[r2SCAN+rVV10 shifted to the HSE06 gap] C12H13IN2O4 [P21]: RI (long-wavelength limit) = 1.80, electronic part of the relative permittivity (εel) = 3.26, real refractive index (589 nm) = 1.86, long-wavelength Δn = 0.441, birefringence at 589 nm = 0.499, Abbe no. = 19
[r2SCAN+rVV10 shifted to the HSE06 gap] C10H17ON [P1]: RI (long-wavelength limit) = 1.59, electronic part of the relative permittivity (εel) = 2.54, real refractive index (589 nm) = 1.61, long-wavelength Δn = 0.095, birefringence at 589 nm = 0.100, Abbe no. = 67
[r2SCAN shifted to the HSE06 gap] CaGdAlO4 [I4mm]: RI (long-wavelength limit) = 1.93, electronic part of the relative permittivity (εel) = 3.71, real refractive index (589 nm) = 1.95, long-wavelength Δn = 0.034, birefringence at 589 nm = 0.035, Abbe no. = 48; vs experimental value: CaGdAlO4 (I4/mmm): refractive index = 1.916 (at 1060 nm)
[r2SCAN+rVV10 shifted to the HSE06 gap] C14H18BrClN2 [P-1]: RI (long-wavelength limit) = 1.72, electronic part of the relative permittivity (εel) = 2.94, real refractive index (589 nm) = 1.74, long-wavelength Δn = 0.174, birefringence at 589 nm = 0.191, Abbe no. = 35
[r2SCAN+rVV10 shifted to the HSE06 gap] BaCaTe2 [R3m, no. 160]: RI (long-wavelength limit) = 2.40, electronic part of the relative permittivity (εel) = 5.74, real refractive index (589 nm) = 2.59, long-wavelength Δn = 0.094, birefringence at 589 nm = 0.147, direct-transition absorption onset at α = 1 × 10⁴ cm⁻¹ = 2.83 eV
[r2SCAN+U shifted to the HSE06 gap] UTiF7 [P21, no. 4]: RI (long-wavelength limit) = 1.59, electronic part of the relative permittivity (εel) = 2.54, real refractive index (589 nm) = 1.71, long-wavelength Δn = 0.035, birefringence at 589 nm = 0.180, direct-transition absorption onset at α = 1 × 10⁴ cm⁻¹ = 2.37 eV
[r2SCAN shifted to the HSE06 gap] Mg2UO2(PO4)2 [C2/m, no. 12]: RI (long-wavelength limit) = 1.75, electronic part of the relative permittivity (εel) = 3.05, real refractive index (589 nm) = 1.78, long-wavelength Δn = 0.093, birefringence at 589 nm = 0.095, Abbe no. = 31
[r2SCAN+U shifted to the HSE06 gap] FeNb2O6 [P42/mnm, no. 136]: RI (long-wavelength limit) = 2.43, electronic part of the relative permittivity (εel) = 5.92, real refractive index (589 nm) = 2.64, long-wavelength Δn = 0.090, birefringence at 589 nm = 0.186, direct-transition absorption onset at α = 1 × 10⁴ cm⁻¹ = 2.31 eV
[r2SCAN shifted to the HSE06 gap] LiInO2 [I41/amd, no. 141]: RI (long-wavelength limit) = 1.92, electronic part of the relative permittivity (εel) = 3.68, real refractive index (589 nm) = 1.96, long-wavelength Δn = 0.019, birefringence at 589 nm = 0.022, Abbe no. = 29
[r2SCAN+rVV10 shifted to the HSE06 gap] C16H12CuN4O4 [C2/c, no. 15]: RI (long-wavelength limit) = 1.74, electronic part of the relative permittivity (εel) = 3.03, real refractive index (589 nm) = 1.78, long-wavelength Δn = 0.192, birefringence at 589 nm = 0.205, Abbe no. = 28
[r2SCAN shifted to the HSE06 gap] K3GaF6 [P21/c, no. 14]: RI (long-wavelength limit) = 1.40, electronic part of the relative permittivity (εel) = 1.96, real refractive index (589 nm) = 1.40, long-wavelength Δn = 0.001, birefringence at 589 nm = 0.001, Abbe no. = 110
[r2SCAN shifted to the HSE06 gap] CaBi6V4O20 [P-1]: RI (long-wavelength limit) = 2.22, electronic part of the relative permittivity (εel) = 4.92, real refractive index (589 nm) = 2.30, long-wavelength Δn = 0.066, birefringence at 589 nm = 0.080, Abbe no. = 21
[r2SCAN shifted to the HSE06 gap] La3NiAlS7 [P63, no. 173]: RI (long-wavelength limit) = 2.41, electronic part of the relative permittivity (εel) = 5.82, real refractive index (589 nm) = 2.53, long-wavelength Δn = 0.012, birefringence at 589 nm = 0.034, Abbe no. = 14
[r2SCAN+rVV10 shifted to the HSE06 gap] YIn3Se6 [P21/m, no. 11]: RI (long-wavelength limit) = 3.11, electronic part of the relative permittivity (εel) = 9.65, real refractive index (589 nm) = 3.52, long-wavelength Δn = 0.177, birefringence at 589 nm = 0.146, direct-transition absorption onset at α = 1 × 10⁴ cm⁻¹ = 1.47 eV
[r2SCAN+U shifted to the HSE06 gap] AgCoScCl6 [P-31c, no. 163]: RI (long-wavelength limit) = 1.90, electronic part of the relative permittivity (εel) = 3.60, real refractive index (589 nm) = 1.94, long-wavelength Δn = 0.017, birefringence at 589 nm = 0.016, Abbe no. = 27
[r2SCAN+rVV10 shifted to the HSE06 gap] CsSnBrF2 [Cm, no. 8]: RI (long-wavelength limit) = 1.80, electronic part of the relative permittivity (εel) = 3.25, real refractive index (589 nm) = 1.85, long-wavelength Δn = 0.160, birefringence at 589 nm = 0.191, Abbe no. = 24
[r2SCAN shifted to the HSE06 gap with spin–orbit coupling] Tl3BiF6 [C2/m, no. 12]: RI (long-wavelength limit) = 1.86, electronic part of the relative permittivity (εel) = 3.46, real refractive index (589 nm) = 1.92, long-wavelength Δn = 0.019, birefringence at 589 nm = 0.024, Abbe no. = 20
[r2SCAN shifted to the HSE06 gap] GaPO3S [P1, no. 1]: RI (long-wavelength limit) = 1.75, electronic part of the relative permittivity (εel) = 3.05, real refractive index (589 nm) = 1.77, long-wavelength Δn = 0.196, birefringence at 589 nm = 0.215, Abbe no. = 41
[r2SCAN+U+rVV10 shifted to the HSE06 gap] Fe2Cl3F [C2/m, no. 12]: RI (long-wavelength limit) = 1.75, electronic part of the relative permittivity (εel) = 3.08, real refractive index (589 nm) = 1.78, long-wavelength Δn = 0.046, birefringence at 589 nm = 0.053, Abbe no. = 35
[r2SCAN shifted to the HSE06 gap] GaAsO4·H2O [C2/c]: RI (long-wavelength limit) = 1.72, electronic part of the relative permittivity (εel) = 2.95, real refractive index (589 nm) = 1.74, long-wavelength Δn = 0.070, birefringence at 589 nm = 0.071, Abbe no. = 56
[r2SCAN shifted to the HSE06 gap] Nd2Tc2O7 [Fd-3m, no. 227] (remark: 4f levels left out): RI (long-wavelength limit) = 2.30, electronic part of the relative permittivity (εel) = 5.30, real refractive index (589 nm) = 2.41, Abbe no. = 13, direct-transition absorption onset at α = 1 × 10⁴ cm⁻¹ = 3.05 eV, computed absorption onset energy minus bandgap = 0.22 eV
[r2SCAN+rVV10 shifted to the HSE06 gap] C19H13BrO2 [P21]: RI (long-wavelength limit) = 1.86, electronic part of the relative permittivity (εel) = 3.46, real refractive index (589 nm) = 1.93, long-wavelength Δn = 0.182, birefringence at 589 nm = 0.220, Abbe no. = 16
[r2SCAN+rVV10 shifted to the HSE06 gap] TbHICl [R3m, no. 160]: RI (long-wavelength limit) = 2.17, electronic part of the relative permittivity (εel) = 4.70, real refractive index (589 nm) = 2.25, long-wavelength Δn = 0.079, birefringence at 589 nm = 0.096, Abbe no. = 21
[r2SCAN shifted to the HSE06 gap] CsEuO2 [P63/mmc, no. 194]: RI (long-wavelength limit) = 1.90, electronic part of the relative permittivity (εel) = 3.62, real refractive index (589 nm) = 1.95, long-wavelength Δn = 0.095, birefringence at 589 nm = 0.115, Abbe no. = 25
[r2SCAN shifted to the HSE06 gap with spin–orbit coupling] BaSrBiAt [R3m, no. 160]: RI (long-wavelength limit) = 2.76, electronic part of the relative permittivity (εel) = 7.64, real refractive index (589 nm) = 2.92, long-wavelength Δn = 0.046, birefringence at 589 nm = 0.437, direct-transition absorption onset at α = 1 × 10⁴ cm⁻¹ = 1.12 eV
[r2SCAN shifted to the HSE06 gap] columbite CuNb2O6: RI (long-wavelength limit) = 2.17, electronic part of the relative permittivity (εel) = 4.73, real refractive index (589 nm) = 2.23, long-wavelength Δn = 0.060, birefringence at 589 nm = 0.070, Abbe no. = 32
[r2SCAN+rVV10 shifted to the HSE06 gap] InPaBr6 [C2/m, no. 12]: RI (long-wavelength limit) = 2.05, electronic part of the relative permittivity (εel) = 4.22, real refractive index (589 nm) = 2.19, long-wavelength Δn = 0.158, birefringence at 589 nm = 0.243, direct-transition absorption onset at α = 1 × 10⁴ cm⁻¹ = 2.81 eV
[r2SCAN+rVV10 shifted to the HSE06 gap] CsNa2InBr6 [R3]: RI (long-wavelength limit) = 1.79, electronic part of the relative permittivity (εel) = 3.20, real refractive index (589 nm) = 1.84, long-wavelength Δn = 0.002, birefringence at 589 nm = 0.003, Abbe no. = 23
[r2SCAN shifted to the HSE06 gap with spin–orbit coupling] Li6UO6 [R-3m]: RI (long-wavelength limit) = 1.76, electronic part of the relative permittivity (εel) = 3.09, real refractive index (589 nm) = 1.79, long-wavelength Δn = 0.070, birefringence at 589 nm = 0.075, Abbe no. = 32
[r2SCAN+U shifted to the HSE06 gap] monoclinic V2O3: RI (long-wavelength limit) = 2.45, electronic part of the relative permittivity (εel) = 5.98, real refractive index (589 nm) = 2.82, long-wavelength Δn = 0.303, birefringence at 589 nm = 0.792, direct-transition absorption onset at α = 1 × 10⁴ cm⁻¹ = 2.21 eV
[r2SCAN shifted to the HSE06 gap] FeGa2S4 [I-42m, no. 121]: RI (long-wavelength limit) = 2.27, electronic part of the relative permittivity (εel) = 5.15, real refractive index (589 nm) = 2.36, long-wavelength Δn = 0.056, birefringence at 589 nm = 0.067, Abbe no. = 18
[r2SCAN+U shifted to the HSE06 gap] Ti2V(PO4)3 [R-3c, no. 167]: RI (long-wavelength limit) = 2.98, electronic part of the relative permittivity (εel) = 8.89, real refractive index (589 nm) = 1.83, long-wavelength Δn = 2.516, birefringence at 589 nm = 0.223, direct-transition absorption onset at α = 1 × 10⁴ cm⁻¹ = 0.41 eV